clean Si(001) 2×1, reaction H2S(g) → SH* + H* (dissociative adsorption) at the two atoms of one dimer (bare Si and bare Si), 2.36 nm² surface cell by r²SCAN+rVV10 → S–Si distance for the bond formed in the reaction, in the product 2.15 angstrom, H–Si distance for the bond formed in the reaction, in the product 1.49 angstrom